Crystal  Space group  Functional  Result
ZrPd2Ga  P63/mmc  GGA-PBEsol  density of states N(E) averaged over approximately E<sub>F</sub> ± 0.2 eV 0.602 states/eV per atom; modulus of rigidity (Hill average) 53.74 GPa; aggregate Young's modulus Y (VRH) 145.4 GPa; C<sub>11</sub> 248.2 GPa; C<sub>12</sub> 140.7 GPa; C<sub>13</sub> 108.5 GPa
PbSi3CGe3  R3m  GGA-PBEsol  density of states N(E) averaged over approximately E<sub>F</sub> ± 0.2 eV 0.054 states/eV per atom